{"compound": "[TiF(H2O)5]³⁺/[TiF(H2O)5]²⁺ redox couple in water", "method": "ωB97M-V/SMD//B3LYP-D4 with no outer waters and a literature proton hydration energy", "remark": "this method missed its lab check; the method's mean absolute error on like measurements is 0.49 V", "E°_red (vs. SHE) [V]": 2.02}
{"compound": "aqueous half-reaction [Cu(NH3)4(H2O)]³⁺ + H2O + e⁻ ⇌ [Cu(NH3)4(H2O)2]²⁺", "method": "PBE0-D3(BJ)/SMD//B3LYP-D4 with no outer waters and a literature proton hydration energy", "remark": "the same calculation in ωB97M-V/SMD missed its lab check; the method's mean absolute error on like measurements is 0.38 V", "E°_red (vs. SHE) [V]": 2.28}
{"compound": "aqueous [WO2F2(OH)(H2O)]⁻/[WOF2(OH)3]²⁻ couple", "method": "LC-ωPBE-D3(BJ)/SMD//B3LYP-D4 with no outer waters and a literature proton hydration energy", "remark": "the same calculation in ωB97M-V/SMD missed its lab check; the method's mean absolute error on like measurements is 0.44 V", "E°_red (vs. SHE) [V]": -1.08}
{"compound": "the aqueous half-reaction [AsO2(HPO4)(OH)]²⁻ + 2 H⁺ + 2 e⁻ ⇌ [As(PO4)(OH)2]²⁻ + H2O", "system": "ligand, in any protonation state: phosphate", "method": "PBE0-D3(BJ)/SMD//B3LYP-D4 with no outer waters", "remark": "the same calculation in ωB97M-V/SMD missed its lab check; the method's mean absolute error on like measurements is 0.38 V", "E°_red (vs. SHE) [V]": 0.48}
{"compound": "reduction [Sn(C6H5O7)(OH)2(H2O)]⁻ + 2 H⁺ + 2 e⁻ → [Sn(C6H5O7)(H2O)]⁻ + 2 H2O in aqueous solution", "system": "ligand, in any protonation state: citrate", "method": "ωB97M-V/SMD//B3LYP-D4 with 12 explicit outer waters", "remark": "the method's mean absolute error on like measurements is 0.19 V", "E°_red (vs. SHE) [V]": 0.05}
{"compound": "the aqueous half-reaction [Ni(H2O2)(O2)(H2O)4]⁺ + e⁻ ⇌ [Ni(HO2)2(H2O)4]", "system": "ligand, in any protonation state: peroxide", "method": "PBE0-D3(BJ)/SMD//B3LYP-D4 with no outer waters and a literature proton hydration energy", "remark": "the same calculation in ωB97M-V/SMD missed its lab check; the method's mean absolute error on like measurements is 0.38 V; a ligand is largely a radical, so the oxidation state is only formal", "E°_red (vs. SHE) [V]": 0.07}
{"compound": "aqueous [CeF2(H2O)6]²⁺ + e⁻ = [CeF2(H2O)6]⁺", "method": "ωB97M-V/SMD//B3LYP-D4 with 12 explicit outer waters", "remark": "the method's mean absolute error on like measurements is 0.19 V", "E°_red (vs. SHE) [V]": 1.69}